Computed values

[r²SCAN] Ba2SO [C2/m], P2/m order with 25% unlike pairs: mean atomic volume = 26 A^3/atom